[r2SCAN] ScZrNi2Sn2 (space group P-4m2, #115): magnetic moment = 0.00 Bohr magnetons per atom
[HSE06] B4 zinc monoxide: calculated E_gap = 2.55 eV [experiment: band gap = 3.2 eV (bulk)]
[HSE06] Rb4HfO4 (space group P-42_1c, #114): calculated direct gap E_g^dir = 4.48 eV
[r2SCAN] SmCu4Al8 (space group I4/mmm, #139), interstitial H (H_i) (remark: 4f moments left out): H binding energy (one added atom) = -0.71 eV, lattice volume expansion due to a single hydrogen interstitial = 2.3 Å^3, change in total magnetic moment of the cell on adding one H atom = 0.00 μB